Simulation summary

When hexagonal AuV₄AsN₂(112̄0) in P6̄m2 (4.5 Å film) is calculated with r2SCAN+SOC, the calculated band gap is 0.00 eV.
When Pd_{Ni} in cubic Ni₂Sc₂O₇ in Fd3̄m (1 in 8) is calculated with N12 (remark: doubtful: it includes the strain energy of another functional's geometry), the substitutional energy is 0.92 eV.
We ran HSE06+D3 on a freestanding sheet of monoclinic ZrCu₂S₃ in P2₁/m (2 layers) (remark: doubtful: the cells may differ in a second way, such as a distortion that only some of them made, so their differences needn't come from the stated change) and found that its ionization energy is 5.79 eV.
When Au_{In} in CuAl2-type In₂Ag (1 in 16) is calculated with DFT-r2SCAN, the substitutional energy is 0.06 eV.
When rhombohedral InCu₂IrSc₄(112̄0) in R3̄m (9.3 Å film) is calculated with DFT-PBEsol, the near-Fermi-level density of states (DOS, window half-width ≈ 0.2 eV) is 0.792 states/eV per atom.
We ran r2SCAN+D3(BJ) on neutral V_{Ag} in rhombohedral Ga₈InAg₆ in R3̄ (30-atom cell, from the pure elements) and found that its ΔEf is 0.44 eV.
When neutral V_{C} (5-fold site) in hexagonal Al₃DyC₃ in P6₃/mmc (42-atom cell, from the pure elements) is calculated with DFT-HSE06 (remark: doubtful: it includes the strain energy of another functional's geometry), the ΔEf is -5.20 eV.
When tetragonal CuIrRu(101) in P4/nmm (10.4 Å film) is calculated with MACE-MPA-0 (machine-learned potential), the specific surface energy is 2.39 J m⁻².
We ran DFT-r2SCAN on the (10-10) surface of Ni5Al in P-62m (7.4 Å film) and found that its magnetization M is 0.46 Bohr magnetons per atom.
We ran DFT-HSE06 on neutral V_{Rh} (site 2 of 4) in orthorhombic Rh₅Ir₃ in Pmm2 (32-atom cell, Rh-rich) (remark: doubtful: it includes the strain energy of another functional's geometry) and found that its ΔEf is 2.09 eV.
When FeRh2Pt in I-4m2 is calculated with vdW-DF2, the magnetization M is 0.84 Bohr magnetons per atom.
When the (110) surface of CsIF in I4/mmm (6.2 Å film) is calculated with DFT-HSE06, the calculated lowest direct band-gap energy E_dir is 3.456 eV.
We ran DFT-HSE06 on neutral Oᵢ in orthorhombic SnLa₃Sb₂ in Immm (30-atom cell, from the pure elements) (remark: doubtful: it includes the strain energy of another functional's geometry) and found that its ΔEf is -3.03 eV.
We ran DFT-r2SCAN on In_{Hg} in monoclinic HgCu₂SiSTe₃ in Cm (1 in 4) and found that its calculated ε(lowest unoccupied) − ε(highest occupied) is 0.000 eV.
We ran PBEsol+DMFT on beta-FeB₄O₇ and found that its largest lasting magnetic moment of any d shell in the paramagnetic regime is 3.876 μ_B and its highest instantaneous on-site magnetic moment of the d electrons is 3.892 μ_B.
When Fe_{Mn} in cubic MnW₂Ti in F4̄3m (1 in 8) is calculated with optB88-vdW, the near-Fermi-level density of states (DOS, window half-width ≈ 0.4 eV) is 0.665 states/eV per atom.